Computed values

DFT-PBEsol predicts that a neutral vacant Ge site (Va_Ge) in Zr₃CuAl₃Ge₂ (space group P6̄2m, hexagonal) (supercell of 27 atoms) has a DOS within ~0.4 eV of E_F of 0.554 states/eV per atom. PET-MAD-S 1.6 (machine-learned potential) predicts that Cu substituting for Rh (site 1 of 4) in Mg2Rh9Zn (space group P4/mmm) (1 in 36) has an energy of substitution of -0.16 eV. DFT-HSE06 predicts that a C atom occupying a N lattice site (C_N) in V₄N₂PAs (space group P6̄m2, hexagonal) (1 out of 8) has a DOS within ~0.4 eV of E_F of 0.482 states/eV per atom. DFT-r2SCAN predicts that the (100) Pb₄SnTe₅ surface (space group Immm, orthorhombic) (film thickness 6.8 Å) has a mean nearest-neighbour (NN) spacing of 3.161 Å, a film thickness (nucleus to nucleus) of 4.558 Å and a shortest nearest-neighbor distance of 3.074 Å. rev-vdW-DF2 gives a 2D slab of 4H-lead iodide (space group P6₃mc, hexagonal) (2-layer) an ionisation energy of 6.44 eV. MS-B86bl predicts that SrPtSb (space group P6̄m2, hexagonal) has a DOS within ~0.2 eV of E_F of 0.481 states/eV per atom and an average electron speed at the Fermi level of 6.322 10⁵ m/s. DFT (LDA) gives Cs substituting for Ba (7-fold site) in Ba3VO6 (space group Cmc21) (16.7% Cs) a largest local magnetic moment (spin contribution) of 0.695 Bohr magnetons. DFT-PBEsol predicts that a Hf atom occupying a Sc lattice site (Hf_Sc) in ScMn₂Ga₄ (space group I4/mmm, tetragonal) (1 out of 4) has a unit-cell edge length a of 6.321 Å, a cell length c of 5.112 Å, an avg. dopant–NN distance (4 neighbors) of 2.681 Å and a ΔV_atom/V_atom of 0.197 %.